Calculated properties

WMoCr$_{2}$C$_{2}$ in Pm
functional: r2SCAN
energy of formation: -0.01 eV per atom